a free-standing (111) film of 10 cation layers cut from polar orthorhombic (Pca21) HfO2, polar axis c, bare
functional: r2SCAN+rVV10
remark: not checked against measurements; includes the effect of the field from its faces' net charge
half the slab's total excess 2D stress along the 7.11 Å lattice vector (tensile positive): 1.87 N/m
surface excess stress per side of the slab, at right angles to the 7.11 Å cell axis (negative if compressive): 2.51 N/m
magnitude of the shear component of the excess stress per face along the 7.11 Å axis: 0.02 N/m